First-principles data

Crystal; Symmetry; Case; Functional; Result
Mo2SiO6; C2/m; -; DFT (r2SCAN); net moment 0.0 μB/atom
Cu2AuAsS4; I-42m; (211) surface; r²SCAN+rVV10; surface energy 0.4 J/m2
SrGdMnGeO6; P21; -; r²SCAN+U; net moment 0.3 μB/atom
Hf6AlP2; I222; -; r²SCAN+rVV10; net moment 0.0 μB/atom
Fe5Ni5Si6; Amm2; double counting: fixed, bands: r2scan, kelvin: 600; r²SCAN+DMFT at 600 K with a fixed double counting; magnetic ions' share of the states at the poorer edge of the gap by DMFT, taken as 0 if there is no gap or a wide band sets it 0.00 %
Hf3FeCo2N; P4mm; -; DFT (r2SCAN); volume 14 Å³/atom
AgSbTe; P3m1; -; r²SCAN+rVV10; net moment 0.0 μB/atom
MoSiO5; Cc; -; r²SCAN+rVV10; energy of formation -2.5 eV/atom
PbFe2O4; P1; -; HSEsol; "largest atomic moment 3.68 μB; magnetisation 0.00 T; lead of parallel spins over the best other order -320 meV per magnetic atom"
VOF; Cmmm; -; r²SCAN+U; energy of formation -2.7 eV/atom
SrCu2O2; I41/amd; no spin; DFT (r2SCAN); energy of formation -1.5 eV/atom
KNaMoO4; Pnma; -; hybrid DFT (HSE06); calculated band gap 6.4 eV
SrCaMnTiO6; Pc; -; DFT (r2SCAN); energy of formation -3.0 eV/atom
Sc7HfO4N4; R-3m; -; DFT (r2SCAN); calculated band gap 0.0 eV
Ti3Cr3GeSiSb; P-6; double counting: fixed, bands: pbesol, kelvin: 600; PBEsol+DMFT at 600 K with no U on the anions and a fixed double counting; magnetic ions' share of the states at the poorer edge of the gap by DMFT, taken as 0 if there is no gap or a wide band sets it 0.00 %
MnFeRu2; Ama2; -; DFT (r2SCAN); volume 13 Å³/atom